Relaxed structures from a DFT study of interstitial O near the interface of Al2O3 on Al0.25Ga0.75N(0001)

They can include metastable forms and reference structures, such as a clean host or a free molecule. Learned potentials proposed many of the starting structures, and made any amorphous part.

A periodic cell (Al71Ga56H4N75O80, charge +2), relaxed in r2SCAN:
286
Lattice="11.4785 0 0 -0.4415 11.47 0 -0.3357 -0.4538 23.5157" pbc="T T T"
N 3.485 0.895 0.009
N 5.57 3.186 0.047
N 8.708 2.409 0.146
N 2.523 4.013 0.112
N 10.938 4.81 0.1
N 7.832 5.504 0.071
N 0.792 10.103 0.068
N 0.345 1.693 0.2
N 4.701 6.301 0.201
N 6.908 8.601 0.186
N 6.523 0.172 0.314
N 1.726 7.091 0.27
N 10.03 7.853 0.325
N 3.938 9.338 0.251
N 9.104 10.932 0.34
Al 5.164 1.466 0.719
Ga 2.181 2.192 0.693
Ga 10.458 3.026 0.72
Ga 7.337 3.73 0.678
Ga 2.56 10.634 0.743
Ga 4.313 4.477 0.753
Ga 1.209 5.265 0.784
Ga 9.559 6.01 0.797
Ga 6.527 6.772 0.771
Al 3.476 7.585 0.835
Ga 0.344 8.357 0.834
Ga 10.946 11.347 0.8
Al 8.265 0.733 0.867
Ga 8.652 9.094 0.886
Al 5.653 9.846 0.852
N 5.157 1.401 2.674
N 2.157 2.187 2.677
N 10.491 2.997 2.682
N 7.386 3.734 2.69
N 4.31 4.501 2.72
N 1.229 5.315 2.747
N 6.51 6.804 2.733
N 3.385 7.571 2.73
N 5.646 9.901 2.747
N 2.546 10.679 2.716
N 8.217 0.698 2.754
N 9.597 6.027 2.76
N 0.381 8.309 2.785
N 8.705 9.09 2.81
N 10.934 11.387 2.774
Al 6.482 0.192 3.332
Al 3.432 0.942 3.323
Ga 0.367 1.756 3.269
Ga 8.722 2.487 3.339
Ga 5.626 3.201 3.308
Ga 2.543 3.994 3.32
Ga 7.819 5.509 3.345
Ga 4.739 6.293 3.337
Ga 3.858 9.371 3.341
Ga 9.116 10.89 3.338
Ga 10.939 4.768 3.36
Al 1.673 7.051 3.363
Ga 10.056 7.814 3.367
Ga 6.929 8.581 3.39
Ga 0.817 10.104 3.351
N 6.509 0.182 5.243
N 0.322 1.8 5.24
N 3.388 0.901 5.256
N 8.781 2.478 5.315
N 5.638 3.216 5.277
N 2.543 3.999 5.281
N 10.921 4.729 5.328
N 7.803 5.545 5.309
N 4.782 6.324 5.3
N 1.654 7.051 5.27
N 10.025 7.847 5.331
N 6.967 8.562 5.348
N 3.818 9.399 5.306
N 0.806 10.137 5.334
N 9.142 10.836 5.334
Ga 11.366 -0.024 5.584
Ga 8.267 0.691 5.908
Ga 5.163 1.436 5.892
Ga 2.112 2.223 5.919
Al 10.492 2.996 5.925
Ga 7.406 3.737 5.909
Ga 4.319 4.519 5.875
Ga 1.218 5.267 5.933
Ga 9.592 6.034 5.907
Al 6.515 6.802 5.894
Ga 3.42 7.587 5.908
Ga 0.331 8.328 5.929
Al 8.709 9.067 5.912
Ga 5.618 9.869 5.904
Al 2.53 10.642 5.928
O 0.016 0.494 7.537
N 4.288 4.503 7.821
N 6.512 6.771 7.785
N 8.669 8.991 7.817
N 2.542 10.601 7.847
N 8.277 0.693 7.889
N 5.143 1.441 7.851
N 2.112 2.286 7.911
N 10.491 2.978 7.852
N 7.442 3.681 7.87
N 1.256 5.214 7.92
N 9.599 6.015 7.856
N 3.431 7.623 7.871
N 0.345 8.245 7.89
N 5.578 9.873 7.864
N 10.814 10.855 8.259
Ga 5.628 3.232 8.436
Ga 4.754 6.29 8.418
Ga 6.895 8.552 8.448
Ga 6.464 0.195 8.502
Ga 3.386 0.926 8.529
Al 8.757 2.449 8.463
Al 2.616 4.003 8.485
Ga 10.9 4.777 8.517
Ga 7.829 5.508 8.468
Ga 1.706 7.005 8.52
Ga 10.039 7.767 8.524
Al 3.867 9.371 8.48
Ga 8.926 10.732 8.543
Al 0.407 1.963 8.571
Ga 0.957 9.89 8.688
N 4.775 6.272 10.336
N 8.785 2.446 10.357
N 5.606 3.262 10.371
N 2.667 3.974 10.395
N 7.819 5.524 10.419
N 6.944 8.685 10.38
N 3.872 9.407 10.376
N 6.467 0.204 10.476
N 3.367 0.875 10.494
N 0.317 1.678 10.46
N 10.884 4.688 10.484
N 1.706 7.011 10.488
N 10.074 7.741 10.468
N 9.217 10.858 10.482
N 0.901 9.982 10.604
Ga 7.402 3.71 10.918
Ga 1.248 5.186 10.913
Ga 5.117 1.52 11.048
Al 4.396 4.558 11
Ga 6.506 6.844 10.985
Ga 3.508 7.588 10.994
Ga 8.747 9.05 11.043
Al 5.609 9.893 11.008
Ga 8.266 0.694 11.05
Ga 2.107 2.229 11.097
Al 10.463 2.926 11.065
Ga -0.023 -0.205 11.196
Ga 9.541 5.988 11.203
Ga 0.35 8.204 11.212
Al 2.595 10.585 11.17
H 8.438 0.515 12.593
O 7.34 3.318 12.737
O 4.772 4.766 12.749
O 1.182 4.987 12.732
O 6.625 7.336 12.737
O 5.361 9.9 12.742
O 3.897 7.472 12.788
O 9.087 8.94 12.844
O 4.719 2.034 12.85
O 10.408 2.968 12.875
O 2.619 10.784 12.945
O 1.862 2.419 12.991
O 9.015 6.082 13.023
O -0.238 10.736 12.995
O 0.246 7.853 13.083
Al 5.693 3.381 13.639
Al 8.176 7.624 13.595
Al 0.505 3.577 13.697
Al 5.347 8.279 13.72
Al 8.758 2.86 13.764
Al 4.012 6.022 13.816
Al 0.856 6.355 13.821
Al 4.195 10.718 13.853
Al 3.307 2.178 14.01
Al 10.592 9.178 13.993
Al 1.151 11.166 14.216
O 8.676 1.24 14.538
O -0.353 5.304 14.589
O 2.432 6.162 14.662
O 5.536 0.415 14.816
O 4.155 3.553 14.844
Al 9.351 5.685 14.827
O 6.982 8.555 14.766
O 5.126 6.764 14.927
O 4.272 9.295 14.882
O 3.079 0.711 15.023
O 9.627 7.588 14.991
O 0.432 0.801 15.065
O 6.711 2.909 15.079
O 9.038 3.932 15.077
O 0.743 9.647 15.123
O 9.477 10.188 15.126
Al 10.163 0.444 15.245
Al 7.041 1.081 15.437
O 0.896 3.349 15.415
O 7.541 5.849 15.521
Al 8.005 9.548 15.865
Al 6.524 7.228 16.032
Al 7.497 4.139 16.195
Al -0.093 4.743 16.346
Al 4.503 0.769 16.368
Al 2.371 6.371 16.43
O 7.272 11.028 16.409
Al 0.549 1.933 16.558
Al 4.341 3.88 16.593
Al 4.043 9.039 16.576
O 10.273 1.325 16.742
O 2.525 8.117 16.734
O 9.761 5.685 16.814
O 0.737 6.184 16.831
Al 0.994 9.116 16.781
Al 9.664 7.469 16.922
O 6.148 1.353 17.035
O 7.999 8.163 16.986
O 3.811 2.284 17.135
O 5.926 4.438 17.221
O 5.32 7.948 17.232
O 3.259 5.125 17.302
O 10.807 8.789 17.302
O 3.953 10.674 17.302
O -0.2 3.42 17.558
O 8.48 3.716 17.68
Al 7.154 0.305 17.94
O 1.502 1.329 17.991
Al 9.599 2.397 17.958
O 1.566 9.816 18.366
Al 9.076 5.255 18.567
O 8.48 1.118 18.658
Al 3.265 2.246 18.816
O 9.724 7.11 18.859
Al 5.884 4.558 19.046
Al 5.065 7.589 18.955
Al 10.274 9.229 18.972
Al 1.515 -0.074 19.101
O 5.895 10.717 19.092
O 2.102 3.598 19.223
Al 2.915 5.234 19.248
O 8.675 10.028 19.211
Al 4.079 10.58 19.221
O -0.64 10.938 19.175
Al 0.275 3.362 19.342
O 4.642 5.926 19.312
O 1.671 6.573 19.346
O 3.737 8.739 19.265
O 3.392 0.538 19.474
O 10.55 2.066 19.479
O 4.788 3.198 19.524
O 10.637 4.843 19.514
Al 1.937 8.376 19.527
Al 9.838 0.399 19.57
O 7.516 5.138 19.575
Al -0.188 6.585 19.701
Al 7.1 9.616 19.729
O 6.494 8.02 19.812
O 0.106 8.442 19.955
O 1.572 -0.335 21.021
O 6.69 1.984 21.225
O 0.531 3.52 21.223
O 3.025 5.056 21.174
O 3.977 10.538 21.192
O 9.284 0.535 21.297
O 2.035 8.593 21.349
O 3.398 2.215 21.428
Al 5.209 2.859 21.397
O 5.779 4.679 21.427
Al 3.175 0.385 21.537
O 8.912 3.771 21.468
Al 7.574 5.054 21.503
O 10.811 6.301 21.462
O 7.222 9.686 21.503
O 8.007 6.847 21.61
O 4.812 7.565 21.596
O 10.01 9.208 21.63
Al 0.46 9.527 21.622
Al 2.226 3.565 21.739
Al 10.576 4.473 21.687
Al 6.613 7.999 21.75
Al 8.315 2.042 21.759
Al 4.455 5.82 21.843
Al 3.66 8.928 21.897
Al 9.617 7.468 22.01
Al 8.734 10.403 22.03
H 0.001 1.206 22.693
H 6.211 -0.3 22.803
H 1.359 6.661 22.764

A periodic cell (Al71Ga56H4N75O80, charge +2), relaxed in r2SCAN:
286
Lattice="11.4785 0 0 -0.4415 11.47 0 -0.3357 -0.4538 23.5157" pbc="T T T"
N 3.493 0.883 0.017
N 0.795 10.078 0.045
N 2.528 3.991 0.123
N 10.935 4.788 0.09
N 7.835 5.486 0.073
N 0.351 1.672 0.186
N 8.706 2.39 0.153
N 4.702 6.282 0.21
N 6.914 8.577 0.182
N 3.943 9.319 0.244
N 6.529 0.141 0.32
N 5.597 3.164 0.344
N 1.728 7.071 0.269
N 10.033 7.838 0.317
N 9.102 10.912 0.318
Ga 2.177 2.167 0.715
Ga 10.467 3.001 0.718
Ga 7.386 3.725 0.73
Ga 2.555 10.606 0.739
Al 5.168 1.399 0.774
Ga 4.296 4.481 0.792
Ga 1.201 5.249 0.784
Ga 9.569 5.999 0.798
Ga 6.534 6.755 0.783
Al 3.474 7.571 0.84
Ga 0.346 8.342 0.84
Ga 10.946 11.317 0.776
Al 8.273 0.704 0.876
Ga 8.659 9.081 0.889
Al 5.659 9.815 0.857
N 5.168 1.36 2.702
N 2.138 2.15 2.701
N 10.49 2.969 2.671
N 7.397 3.721 2.729
N 1.224 5.292 2.745
N 6.514 6.784 2.739
N 3.388 7.547 2.732
N 5.651 9.874 2.745
N 2.542 10.646 2.704
N 10.933 11.336 2.717
N 8.231 0.668 2.756
N 4.301 4.483 2.761
N 9.606 6.004 2.757
N 0.388 8.291 2.786
N 8.714 9.071 2.807
Al 6.503 0.155 3.345
Al 3.439 0.898 3.31
Ga 0.312 1.669 3.274
Ga 8.73 2.453 3.35
Ga 5.629 3.172 3.317
Ga 2.524 3.97 3.317
Ga 3.86 9.351 3.343
Ga 10.938 4.734 3.367
Ga 7.833 5.504 3.365
Ga 4.746 6.287 3.358
Al 1.673 7.031 3.369
Ga 10.064 7.795 3.371
Ga 6.945 8.567 3.398
Ga 0.8 10.098 3.38
Ga 9.152 10.868 3.373
N 6.515 0.16 5.244
N 3.415 0.868 5.225
N 0.22 1.684 5.215
N 8.757 2.464 5.307
N 5.634 3.204 5.285
N 2.541 3.955 5.29
N 10.928 4.689 5.336
N 7.814 5.536 5.318
N 4.794 6.306 5.314
N 1.662 7.013 5.275
N 10.036 7.825 5.327
N 6.983 8.55 5.35
N 3.832 9.376 5.302
N 0.823 10.118 5.338
N 9.151 10.814 5.329
Ga 2.03 2.13 5.684
Ga 11.361 -0.109 5.924
Ga 8.28 0.663 5.912
Ga 5.179 1.417 5.89
Al 10.476 2.946 5.922
Ga 7.406 3.728 5.913
Ga 4.322 4.499 5.888
Ga 9.613 6.015 5.918
Al 6.535 6.801 5.902
Ga 3.424 7.569 5.91
Ga 0.346 8.314 5.927
Al 8.728 9.065 5.915
Ga 5.63 9.85 5.911
Al 2.547 10.622 5.919
Ga 1.219 5.233 5.953
N 1.602 2.018 7.553
N 5.252 1.429 7.847
N 10.42 2.918 7.84
N 4.341 4.558 7.836
N 6.57 6.817 7.79
N 8.758 9.073 7.816
N 2.582 10.609 7.835
N -0.1 -0.11 7.9
N 8.31 0.694 7.878
N 7.432 3.711 7.868
N 1.276 5.208 7.941
N 9.642 6.006 7.863
N 3.439 7.615 7.867
N 0.359 8.319 7.881
N 5.594 9.865 7.866
O 2.681 2.409 8.314
Ga 4.814 6.349 8.423
Ga 6.975 8.614 8.449
Ga 6.565 0.164 8.51
Al 8.704 2.453 8.466
Ga 5.647 3.243 8.453
Ga 10.914 4.708 8.517
Ga 7.862 5.525 8.471
Ga 1.681 7.071 8.517
Ga 10.072 7.785 8.511
Al 3.874 9.347 8.477
Ga 0.809 10.095 8.547
Ga 9.161 10.836 8.504
Ga 3.663 0.747 8.64
Al 0.087 1.621 8.574
Al 2.705 4.205 8.612
N 8.789 2.464 10.35
N 4.795 6.3 10.337
N 5.617 3.277 10.386
N 7.829 5.541 10.418
N 6.957 8.706 10.378
N 3.868 9.415 10.369
N 9.231 10.884 10.444
N 6.485 0.204 10.473
N 3.414 0.871 10.541
N 0.315 1.693 10.472
N 2.691 4.054 10.473
N 10.893 4.701 10.485
N 1.703 7.048 10.486
N 10.077 7.764 10.454
N 0.862 10.054 10.504
Ga 7.426 3.724 10.928
Ga 1.232 5.236 10.937
Ga 2.112 2.253 11.047
Al 4.435 4.594 11.031
Ga 6.529 6.873 10.975
Ga 3.509 7.6 10.993
Ga 8.763 9.105 11.017
Al 5.61 9.906 11.005
Ga 8.301 0.684 11.081
Ga 5.176 1.525 11.083
Al 10.466 2.943 11.06
Al 2.562 10.575 11.148
Ga -0.048 -0.188 11.204
Ga 9.554 6.018 11.184
Ga 0.346 8.267 11.162
H 8.349 0.666 12.613
O 1.173 5.009 12.749
O 6.611 7.355 12.733
O 5.335 9.908 12.737
O 7.359 3.358 12.752
O 4.812 4.8 12.765
O 3.879 7.473 12.79
O 9.078 8.963 12.832
O 4.753 2.047 12.864
O 10.424 2.978 12.875
O 2.587 10.753 12.925
O 1.878 2.433 12.968
O 9.02 6.117 13.005
O -0.241 10.734 12.996
O 0.247 7.885 13.053
Al 5.715 3.409 13.636
Al 8.165 7.651 13.573
Al 0.526 3.575 13.678
Al 5.329 8.294 13.711
Al 8.781 2.852 13.754
Al 4.002 6.031 13.827
Al 0.849 6.393 13.812
Al 4.166 10.732 13.845
Al 3.321 2.186 13.984
Al 10.579 9.187 13.971
Al 1.146 11.157 14.197
O 8.699 1.284 14.622
O -0.351 5.359 14.61
O 2.417 6.185 14.675
O 5.563 0.401 14.81
O 4.136 3.587 14.811
Al 9.352 5.714 14.79
O 6.973 8.574 14.762
O 5.116 6.782 14.931
O 4.245 9.306 14.875
O 3.111 0.69 14.971
O 9.628 7.611 14.988
O 0.442 0.806 15.069
O 6.696 2.921 15.087
O 9.049 3.958 15.053
O 0.748 9.653 15.131
O 9.478 10.195 15.128
Al 10.168 0.445 15.268
Al 7.055 1.095 15.439
O 0.873 3.358 15.408
O 7.551 5.874 15.485
Al 8.004 9.555 15.858
Al 6.523 7.241 16.015
Al 7.522 4.16 16.153
Al 4.528 0.753 16.332
Al -0.113 4.752 16.341
Al 2.353 6.367 16.441
O 7.277 11.029 16.422
Al 0.539 1.938 16.546
Al 4.346 3.888 16.551
Al 4.031 9.037 16.565
O 10.304 1.285 16.793
O 9.747 5.699 16.826
O 2.514 8.114 16.757
Al 0.989 9.13 16.787
O 0.735 6.156 16.893
Al 9.66 7.483 16.909
O 6.145 1.354 17.038
O 3.799 2.278 17.047
O 7.995 8.169 16.984
O 5.932 4.489 17.145
O 5.319 7.963 17.225
O 3.261 5.114 17.293
O 10.807 8.794 17.315
O 3.944 10.677 17.296
O -0.209 3.416 17.555
O 8.474 3.718 17.664
Al 7.155 0.305 17.938
O 1.523 1.323 17.985
Al 9.597 2.398 17.957
O 1.572 9.826 18.376
Al 9.072 5.264 18.557
O 8.463 1.138 18.674
Al 3.137 2.195 18.665
Al 5.893 4.615 18.933
O 9.722 7.122 18.875
Al 5.065 7.601 18.943
Al 10.261 9.212 18.99
Al 1.506 -0.087 19.126
O 5.889 10.724 19.094
O 2.095 3.583 19.198
Al 2.924 5.218 19.228
O 8.665 10.038 19.206
Al 4.072 10.587 19.209
O -0.643 10.93 19.204
Al 0.264 3.371 19.342
O 4.65 5.933 19.286
O 3.742 8.744 19.267
O 4.793 3.233 19.371
O 1.686 6.56 19.361
O 3.398 0.568 19.476
O 10.556 2.062 19.483
O 10.623 4.838 19.517
Al 1.947 8.367 19.521
Al 9.828 0.399 19.567
O 7.499 5.134 19.561
Al -0.181 6.58 19.697
Al 7.092 9.614 19.723
O 6.496 8.013 19.804
O 0.12 8.436 19.954
O 1.593 -0.328 21.029
Al 5.184 2.882 21.09
O 0.55 3.523 21.219
O 3.045 5.028 21.153
O 3.983 10.536 21.185
O 9.248 0.531 21.291
O 6.624 1.973 21.3
O 2.047 8.59 21.341
O 5.757 4.623 21.44
Al 3.206 0.389 21.549
O 3.49 2.242 21.463
O 8.894 3.747 21.457
Al 7.559 5.03 21.504
O 10.812 6.288 21.458
O 7.209 9.672 21.497
O 8 6.82 21.605
O 4.815 7.539 21.593
O 9.999 9.193 21.603
Al 0.47 9.515 21.614
Al 10.571 4.459 21.681
Al 6.614 7.983 21.746
Al 8.287 2.028 21.776
Al 2.244 3.558 21.755
Al 4.455 5.798 21.856
Al 3.67 8.918 21.89
Al 9.613 7.452 22.003
Al 8.724 10.389 22.015
H 0.02 1.198 22.679
H 6.207 -0.323 22.809
H 1.355 6.646 22.764

A periodic cell (Al71Ga56H4N75O80, charge +2), relaxed in r2SCAN:
286
Lattice="11.4785 0 0 -0.4415 11.47 0 -0.3357 -0.4538 23.5157" pbc="T T T"
N 3.499 0.898 0.015
N 2.537 4.013 0.11
N 10.941 4.795 0.1
N 7.842 5.498 0.073
N 0.799 10.098 0.059
N 0.354 1.687 0.179
N 8.72 2.402 0.164
N 4.71 6.293 0.205
N 6.924 8.589 0.183
N 3.949 9.335 0.249
N 6.544 0.154 0.314
N 5.609 3.176 0.338
N 1.732 7.086 0.263
N 10.037 7.849 0.319
N 9.113 10.925 0.331
Ga 2.175 2.193 0.698
Ga 10.481 3.009 0.742
Ga 7.399 3.737 0.736
Ga 2.562 10.626 0.743
Al 5.182 1.413 0.754
Ga 4.301 4.493 0.792
Ga 1.21 5.262 0.787
Ga 9.575 6.01 0.803
Ga 6.541 6.767 0.783
Al 3.48 7.578 0.831
Ga 0.35 8.354 0.835
Al 5.673 9.83 0.85
Ga 10.953 11.347 0.794
Al 8.285 0.718 0.888
Ga 8.668 9.095 0.899
N 5.189 1.389 2.684
N 2.138 2.195 2.666
N 10.517 2.973 2.7
N 7.42 3.739 2.73
N 1.231 5.315 2.745
N 6.524 6.804 2.74
N 3.394 7.557 2.719
N 5.67 9.893 2.739
N 2.554 10.681 2.727
N 10.945 11.38 2.742
N 8.243 0.685 2.769
N 4.309 4.502 2.753
N 9.615 6.021 2.761
N 0.391 8.309 2.781
N 8.726 9.095 2.818
Al 6.512 0.176 3.347
Al 3.441 0.979 3.268
Ga 0.366 1.704 3.343
Ga 5.646 3.202 3.308
Ga 2.531 3.991 3.335
Ga 3.884 9.351 3.302
Ga 8.75 2.47 3.364
Ga 10.947 4.75 3.373
Ga 7.841 5.522 3.367
Ga 4.754 6.298 3.355
Al 1.678 7.051 3.366
Ga 10.069 7.81 3.377
Ga 6.957 8.583 3.406
Ga 0.791 10.114 3.357
Ga 9.166 10.893 3.394
N 6.521 0.174 5.25
N 3.427 0.999 5.152
N 0.319 1.721 5.311
N 8.789 2.471 5.323
N 5.661 3.234 5.268
N 2.541 4.003 5.289
N 10.929 4.704 5.338
N 7.819 5.554 5.318
N 4.8 6.321 5.311
N 1.663 7.048 5.273
N 10.04 7.843 5.334
N 3.852 9.374 5.264
N 0.839 10.134 5.326
N 6.99 8.567 5.363
N 9.184 10.839 5.354
Al 2.597 10.707 5.633
Ga 8.289 0.676 5.926
Ga 5.191 1.454 5.872
Ga 2.096 2.223 5.92
Al 10.51 2.956 5.949
Ga 7.428 3.741 5.909
Ga 4.324 4.511 5.877
Ga 1.216 5.268 5.946
Ga 9.614 6.027 5.913
Al 6.535 6.809 5.91
Ga 3.427 7.575 5.909
Ga 0.35 8.335 5.931
Al 8.738 9.085 5.929
Ga 5.627 9.863 5.912
Ga -0.074 -0.082 5.957
N 2.726 11.098 7.453
N 5.208 1.486 7.836
N 4.276 4.469 7.824
N 6.539 6.796 7.802
N 8.748 9.089 7.833
N -0.055 -0.068 7.932
N 8.268 0.693 7.888
N 2.027 2.304 7.907
N 10.498 2.885 7.862
N 7.458 3.698 7.866
N 1.234 5.237 7.924
N 9.609 5.98 7.857
N 3.45 7.522 7.867
N 0.29 8.258 7.891
N 5.554 9.854 7.871
O 2.385 9.979 8.168
Ga 5.662 3.261 8.443
Ga 4.783 6.238 8.423
Ga 6.484 0.179 8.511
Ga 3.438 1.163 8.547
Al 8.75 2.434 8.468
Al 2.562 4.014 8.482
Ga 10.905 4.7 8.511
Ga 7.84 5.512 8.477
Ga 1.668 7.035 8.522
Ga 10.003 7.74 8.522
Ga 6.971 8.601 8.452
Ga 9.158 10.884 8.513
Al 0.332 1.686 8.557
Al 3.973 9.154 8.576
Ga 0.508 9.969 8.701
N 4.769 6.26 10.341
N 8.777 2.448 10.35
N 5.605 3.253 10.374
N 2.654 3.972 10.393
N 7.807 5.522 10.422
N 6.935 8.684 10.383
N 3.873 9.366 10.418
N 6.45 0.186 10.468
N 3.359 0.876 10.46
N 0.301 1.665 10.504
N 10.873 4.683 10.482
N 1.683 7.02 10.494
N 10.046 7.738 10.464
N 9.206 10.871 10.458
N 0.795 10.015 10.579
Ga 7.409 3.699 10.923
Ga 1.229 5.185 10.904
Ga 5.129 1.498 11.043
Al 4.387 4.544 10.996
Ga 6.5 6.846 10.979
Ga 3.485 7.549 11.024
Ga 8.742 9.093 11.025
Al 5.609 9.893 11.032
Ga 8.269 0.674 11.077
Ga 2.073 2.225 11.086
Al 10.455 2.918 11.054
Al 2.541 10.572 11.102
Ga 9.533 5.987 11.191
Ga 0.316 8.211 11.204
Ga -0.095 -0.175 11.254
H 8.29 0.659 12.61
O 7.347 3.345 12.747
O 4.771 4.76 12.742
O 1.179 4.986 12.729
O 6.59 7.34 12.736
O 4.73 2.014 12.842
O 3.866 7.449 12.81
O 9.065 8.946 12.84
O 5.33 9.901 12.757
O 10.412 2.967 12.874
O 2.576 10.768 12.886
O 1.864 2.415 12.993
O 9.006 6.102 13.01
O -0.275 10.73 13.034
O 0.235 7.859 13.077
Al 5.701 3.378 13.617
Al 8.146 7.633 13.576
Al 0.509 3.569 13.683
Al 5.31 8.284 13.722
Al 8.77 2.838 13.753
Al 4.002 5.997 13.827
Al 0.856 6.362 13.807
Al 4.142 10.737 13.845
Al 3.316 2.161 13.985
Al 10.561 9.166 13.994
Al 1.136 11.141 14.199
O 8.7 1.27 14.623
O -0.353 5.331 14.596
O 2.416 6.151 14.675
O 5.562 0.392 14.811
O 4.138 3.559 14.808
Al 9.351 5.701 14.793
O 6.961 8.559 14.767
O 5.106 6.76 14.937
O 4.22 9.301 14.875
O 3.12 0.652 14.961
O 9.629 7.599 14.991
O 0.447 0.789 15.09
O 6.693 2.907 15.076
O 9.042 3.945 15.051
O 0.749 9.635 15.132
O 9.469 10.181 15.146
Al 10.169 0.432 15.274
Al 7.056 1.084 15.437
O 0.866 3.346 15.413
O 7.549 5.865 15.484
Al 7.99 9.543 15.866
Al 6.517 7.225 16.019
Al 7.516 4.148 16.147
Al 4.534 0.741 16.336
Al -0.112 4.74 16.34
Al 2.355 6.356 16.438
O 7.267 11.018 16.428
Al 4.345 3.874 16.548
Al 0.534 1.931 16.555
Al 4.026 9.032 16.567
O 10.298 1.28 16.797
O 9.749 5.69 16.819
O 2.514 8.101 16.762
Al 0.99 9.117 16.789
O 0.734 6.148 16.881
Al 9.659 7.475 16.911
O 6.146 1.353 17.038
O 3.794 2.264 17.045
O 7.991 8.155 16.986
O 5.93 4.48 17.139
O 5.317 7.96 17.225
O 3.261 5.101 17.293
O 10.808 8.787 17.316
O 3.947 10.67 17.302
O -0.211 3.411 17.56
O 8.47 3.714 17.662
Al 7.154 0.305 17.941
O 1.522 1.322 17.993
Al 9.594 2.394 17.96
O 1.571 9.822 18.376
Al 9.073 5.259 18.554
O 8.461 1.135 18.679
Al 3.136 2.193 18.666
Al 5.896 4.614 18.928
O 9.722 7.115 18.87
Al 5.067 7.604 18.945
Al 10.265 9.213 18.988
Al 1.508 -0.089 19.128
O 5.89 10.727 19.101
O 2.096 3.581 19.205
Al 2.926 5.219 19.225
O 8.668 10.037 19.206
Al 4.075 10.585 19.214
O -0.642 10.93 19.207
Al 0.262 3.371 19.346
O 4.654 5.934 19.28
O 3.741 8.743 19.273
O 4.798 3.232 19.368
O 1.684 6.56 19.357
O 3.399 0.567 19.477
O 10.553 2.062 19.487
O 10.624 4.838 19.515
Al 1.944 8.366 19.526
Al 9.828 0.399 19.572
O 7.5 5.135 19.559
Al -0.184 6.578 19.698
Al 7.096 9.619 19.728
O 6.496 8.02 19.808
O 0.117 8.434 19.957
O 1.595 -0.324 21.031
Al 5.191 2.886 21.089
O 3.051 5.038 21.147
O 0.55 3.528 21.221
O 3.985 10.54 21.187
O 9.252 0.535 21.296
O 6.632 1.979 21.307
O 2.045 8.594 21.347
O 5.761 4.628 21.439
Al 3.209 0.396 21.547
O 3.495 2.248 21.459
O 8.898 3.753 21.462
Al 7.563 5.036 21.504
O 10.811 6.289 21.46
O 7.22 9.678 21.502
O 8.004 6.827 21.603
O 4.818 7.548 21.596
O 10.007 9.2 21.614
Al 0.47 9.524 21.622
Al 2.248 3.568 21.745
Al 10.573 4.461 21.693
Al 6.619 7.989 21.748
Al 8.296 2.035 21.786
Al 4.461 5.804 21.854
Al 3.67 8.925 21.892
Al 9.616 7.458 22.006
Al 8.732 10.396 22.028
H 0.004 1.21 22.672
H 6.233 -0.311 22.803
H 1.356 6.657 22.758
